C2SiTi (space group P-4m2, tetragonal) (under uniaxial strain of +0.8% in the [100] direction) was studied in SCAN+rVV10, where its volume per atom equals 11.7 Å³/atom.

Within PET-OMat-S (machine-learned potential), BaLa3Pd (space group I4mm, tetragonal) is found to have a volume per atom of 40.1 Å³/atom.

Within AM05+SOC, LaPdTe (space group P-6m2) is found to have a N(E) within ~0.2 eV of EF of 0.774 states/eV per atom and a Fermi-surface average of vF of 3.411 10⁵ m/s.

Within HSE, BeS3Te2Zn4 (space group R3m, rhombohedral) (biaxially strained by +2% in the (10-10) plane) (remark: without LO-TO splitting) is found to have a highest phonon wavenumber at q = 0 (without LO–TO splitting) of 504 1/cm.

Within HSE12, Al2BaGaInSr (space group Imm2, orthorhombic) is found to have a volume per atom of 28.4 Å³/atom.

Within MS2, GaGeLa (space group P6/mmm, hexagonal) is found to have a N(E) within ~0.2 eV of EF of 0.275 states/eV per atom.

Within GGA-PBEsol, CdCu2S2Se2Si (space group Fmm2, orthorhombic) (remark: doubtful) is found to have an average ε∞ of 9.078 and a n∞ (orientational average) of 3.013.

Within r²SCAN, Cu2HfSe3 (space group P2_1/m, monoclinic) is found to have a volume per atom of 21.3 Å³/atom.

Within PET-MAD-S 1.6 (machine-learned potential), BiBr6CsPb (space group P312, trigonal) (remark: without LO-TO splitting) is found to have a highest phonon wavenumber at q = 0 (without LO–TO splitting) of 153 1/cm.

GePbS2 (space group R-3m, rhombohedral) was studied in GGA-PBEsol, where its volume per atom equals 22.2 Å³/atom.

Hg4Se2SnTe3 (space group R3m, rhombohedral) was studied in HISS, where its volume per atom equals 26.5 Å³/atom.

Within HSE12s, RuSe2 (space group P42/mnm) is found to have a computed Eg of 0.00 eV. Experimentally, RuSe2 (pyrite, Pa-3) has an optical gap of 1.0 eV (polycrystal).